DFT results

With DFT-PBE, we obtain for hexagonal As3Sc4V3 (P6_3mc) a lattice constant a of 8.358 Å and a lattice constant c of 6.106 Å.
With DFT-PBEsol, we obtain for SrCaTa2O6 (P4/mmm) (at 8 GPa) a lattice constant a of 3.956 Å, a lattice constant c of 7.911 Å, a theoretical density of 7.853 g/cc, a ⟨dNN⟩ of 2.137 Å and a mean distance d_avg of the 6 nearest atoms from the Ta site of 1.978 Å.